| Crystal | Space group | Functional | Rigidity modulus [GPa] | Modulus of elasticity in tension [GPa] |
|---|---|---|---|---|
| tetragonal Bi1 La1 Se1 | P4/nmm | r2SCAN | 38 | 94 |